First-principles data

1. YRuPdSi2 (I-4m2): r2SCAN meta-GGA ρ(300 K) 22 uOhm cm